Crystal	Symmetry	Case	Theory	Remark	Formation energy [eV]
hexagonal Ba₄SrGaAl₅ intermetallic	P-6m2, No. 187	neutral missing Al atom (V_Al) (6-fold site), 33-atom cell, chemical potentials of the pure elements	WC	doubtful: it includes the strain energy of another functional's geometry	1.62
tetragonal scandium ruthenium germanide ScRu₂Ge₂	I4/mmm, No. 139	neutral native Ge interstitial (Geᵢ), 25-atom cell, chemical potentials of the pure elements	PET-OMat-S (machine-learned potential)	-	1.73
tetragonal ordered Hf₀.₄Zr₀.₆N	I4/mmm, No. 139	neutral missing Zr atom (V_Zr) (site 1 of 2), 50-atom cell, chemical potentials of the pure elements	PET-OMAD-S (machine-learned potential)	-	3.02
tetragonal aluminum telluride Al₂Te₃	I4₁md, No. 109	neutral missing Te atom (V_Te) (3-fold site), 40-atom cell, Te-rich growth conditions	DFT (PBEsol)	-	2.30
monoclinic Al₃P₂As	Pm, No. 6	neutral missing As atom (V_As) (site 1 of 2), 48-atom cell, chemical potentials of the pure elements	DFT (PBEsol)	-	3.78
orthorhombic copper indium aluminum oxide Cu₂InAlO₄	Pmma, No. 51	neutral missing In atom (V_In), 32-atom cell, chemical potentials of the pure elements	DFT (PBEsol)	-	5.27
orthorhombic scandium zinc chromium oxide ScZnCrO₄	Imma, No. 74	neutral missing Sc atom (V_Sc), 28-atom cell, chemical potentials of the pure elements	SOGGA	-	8.24
monoclinic In₆AlAs₂Sb₅	Cm, No. 8	neutral In antisite on the Sb site (In_Sb) (site 1 of 5), 42-atom cell, chemical potentials of the pure elements	DFT (PBEsol)	doubtful: it relaxed to a cell whose proportions differ from the given one's by over 8%	1.39
tetragonal PtNi₄ intermetallic	I4/m, No. 87	neutral missing Ni atom (V_Ni), 30-atom cell, Ni-rich growth conditions	MACE-MPA-0 (machine-learned potential)	-	1.36
Cd3Hg2Zn3S8	P3m1	neutral S vacancy (site 3 of 8), 48-atom cell, from the pure elements	BEEF-vdW	doubtful: it includes the strain energy of another functional's geometry	0.14
TiCoSi	P4/nmm	neutral Si-on-Co antisite, 24-atom cell, from the pure elements	MACE-MPA-0 (machine-learned potential)	-	0.51
trigonal yttrium silver aluminum germanide Y₃AgAl₃Ge₂	P31m, No. 157	neutral missing Y atom (V_Y), 27-atom cell, chemical potentials of the pure elements	DFT (PBEsol)	-	2.76
tetragonal Ga₂SSe₂	I4₁md, No. 109	neutral S antisite on the Se site (S_Se), 50-atom cell, chemical potentials of the pure elements	DFT-LDA	doubtful: it includes the strain energy of another functional's geometry	-0.36
cubic RuPtZnAl intermetallic	F-43m, No. 216	neutral Zn antisite on the Ru site (Zn_Ru), 32-atom cell, chemical potentials of the pure elements	HSE06 hybrid DFT	doubtful: it includes the strain energy of another functional's geometry	0.48
orthorhombic FeCoNi₄ intermetallic	Pmm2, No. 25	neutral H at an interstitial site (Hᵢ), 36-atom cell, chemical potentials of the pure elements	MACE-MPA-0 (machine-learned potential)	-	0.08
Fe6Co4PdNi	P2/m	neutral N interstitial, 24-atom cell, from the pure elements	r2SCAN meta-GGA	doubtful: it includes the strain energy of another functional's geometry	1.01
tetragonal CaY₂Cu intermetallic	P4/mmm, No. 123	neutral native Y interstitial (Yᵢ), 32-atom cell, chemical potentials of the pure elements	HSE06 hybrid DFT	doubtful: it includes the strain energy of another functional's geometry	2.34
monoclinic ordered In₀.₆₂₅Ga₀.₃₇₅As	Pm, No. 6	neutral missing As atom (V_As) (site 5 of 8), 32-atom cell, chemical potentials of the pure elements	r2SCAN+D3(BJ)-ATM	-	2.86
tetragonal lanthanum iridium nickel phosphide La₂Ir₃NiP₄	P-4m2, No. 115	neutral P antisite on the Ni site (P_Ni), 40-atom cell, chemical potentials of the pure elements	DFT (PBEsol)	-	0.47
cubic yttrium scandium nitride YSc₇N₈	Fm-3m, No. 225	neutral Y antisite on the Sc site (Y_Sc) (site 1 of 2), 32-atom cell, chemical potentials of the pure elements	PET-OMat-S (machine-learned potential)	-	0.72
LaScNiS3	P21/m	neutral Ni vacancy, 24-atom cell, from the pure elements	HSE06 hybrid DFT	doubtful: it includes the strain energy of another functional's geometry	-0.08
tetragonal zirconium chromium boride ZrCrB	P4/nmm, No. 129	neutral missing Zr atom (V_Zr), 24-atom cell, chemical potentials of the pure elements	DFT-LDA	doubtful: it includes the strain energy of another functional's geometry	5.26
tetragonal LaIrSbO	P4/nmm, No. 129	neutral Ir antisite on the La site (Ir_La), 32-atom cell, chemical potentials of the pure elements	r2SCAN+SOC	-	7.01
rhombohedral Sc₄RhPdGa₂ intermetallic	R-3m, No. 166	neutral missing Rh atom (V_Rh), 32-atom cell, chemical potentials of the pure elements	HSE06 hybrid DFT	doubtful: it includes the strain energy of another functional's geometry	2.42
monoclinic Al₃As₂Sb	Pm, No. 6	neutral H at an interstitial site (Hᵢ), 48-atom cell, chemical potentials of the pure elements	MS-PBEl	doubtful: it includes the strain energy of another functional's geometry	1.63
monoclinic copper hafnium selenide Cu₂HfSe₃	P2₁/m, No. 11	neutral Cu antisite on the Hf site (Cu_Hf), 24-atom cell, chemical potentials of the pure elements	r2SCAN+D3(BJ)-ATM	-	4.47
hexagonal ScAuGa intermetallic	P-6m2, No. 187	neutral Au antisite on the Sc site (Au_Sc) (site 2 of 2), 36-atom cell, chemical potentials of the pure elements	DFT (PBEsol)	-	2.07
tetragonal Ba₂Pt₄Ga₃Sn intermetallic	P-4m2, No. 115	neutral missing Pt atom (V_Pt) (site 1 of 3), 30-atom cell, chemical potentials of the pure elements	r2SCAN meta-GGA	-	1.27
tetragonal Ti₂Pd₂Ni₂InAl	P-4m2, No. 115	neutral missing Pd atom (V_Pd), 32-atom cell, chemical potentials of the pure elements	r2SCAN meta-GGA	-	1.49
tetragonal chromium manganese silicide Cr₅MnSi₂	P-4m2, No. 115	neutral missing Si atom (V_Si), 32-atom cell, chemical potentials of the pure elements	PET-OMat-S (machine-learned potential)	-	4.09
tetragonal calcium yttrium palladium germanide CaYPd₅Ge₂	P4/mmm, No. 123	neutral Y antisite on the Ca site (Y_Ca), 36-atom cell, chemical potentials of the pure elements	HSE06 hybrid DFT	doubtful: it includes the strain energy of another functional's geometry	-1.37
triclinic Fe₄PdNi₇ intermetallic	P-1, No. 2	neutral Pd antisite on the Fe site (Pd_Fe) (next to 3 Fe, 8 Ni and 1 Pd), 24-atom cell, chemical potentials of the pure elements	DFT (PBEsol)	-	0.05